Simulation summary

PBEsol on HSE06 geometries gives the Co_Al defect in sapphire (aluminum oxide) (charge -2, spin 1, about C3 symmetry, nucleus: O with 4 Al at 1.81 to 2.08 Å, 4.23 Å from the atom with the most spin, mean of 3 alike) (remark: the sign means little, as η is near 1) an oxygen-17 quadrupole coupling constant (QCC) of 2.05 MHz.